{"compound": "wurtzite AlN", "space_group": "P63mc", "system": "Hf on Al's site next to interstitial H, charge -1, spin 1/2, about C1 symmetry, nucleus: Al with 4 N at 1.88 to 1.95 Å, 3.01 Å from the atom with the most spin", "method": "HSE06", "remark": "the isotropic part lacks core polarization", "principal ²⁷Al hyperfine value (smallest in size) [MHz]": -7.38, "principal ²⁷Al hyperfine value (middle in size) [MHz]": -7.54, "principal ²⁷Al hyperfine value (largest in size) [MHz]": 19.8}
{"compound": "alpha-Al2O3", "space_group": "R-3c", "system": "Zr–Cl complex (Zr_Al–Cl_O), charge +1, spin 1/2, about C1 symmetry, nucleus: Al with 6 O at 1.84 to 2.00 Å, 3.46 Å from the atom with the most spin", "method": "HSE06", "remark": "the isotropic part lacks core polarization", "principal ²⁷Al hyperfine value (smallest in size) [MHz]": 20.2, "principal ²⁷Al hyperfine value (middle in size) [MHz]": 20.6, "principal ²⁷Al hyperfine value (largest in size) [MHz]": 24.5}